[r2SCANh] rock-salt NaF [Fm3̄m, no. 225]: highest phonon at Γ with LO-TO splitting = 425 cm⁻¹, LO phonon at Γ = 425 cm⁻¹; vs measured: zone-centre LO phonon = 418 cm⁻¹ (cubic)
[DFT-PBEsol] NiWO4 [P2/c]: highest phonon at Γ with LO-TO splitting = 823 cm⁻¹
[RPBE] niningerite (MgS): highest phonon at Γ with LO-TO splitting = 382 cm⁻¹, LO phonon at Γ = 382 cm⁻¹; vs measured: zone-centre LO phonon = 430 cm⁻¹ (NaCl type)
[DFT-r2SCAN] anatase TiO₂: highest phonon at Γ with LO-TO splitting = 858 cm⁻¹
[PBE0] CdCl2 [R-3m]: highest phonon at Γ with LO-TO splitting = 231 cm⁻¹
[DFT-PBEsol] rock-salt CaO [Fm-3m]: highest phonon at Γ with LO-TO splitting = 551 cm⁻¹, LO phonon at Γ = 551 cm⁻¹; vs measured: zone-centre LO phonon = 587 cm⁻¹ (NaCl type, infrared reflection analysis)
[RPBE] wulfenite (MoPbO₄) [I4₁/a, no. 88]: highest phonon at Γ with LO-TO splitting = 852 cm⁻¹
[r2SCAN0] c-BN: highest phonon at Γ with LO-TO splitting = 1353 cm⁻¹, LO phonon at Γ = 1353 cm⁻¹; vs measured: zone-centre LO phonon = 1305 cm⁻¹ (cubic, polycrystal, Raman scattering)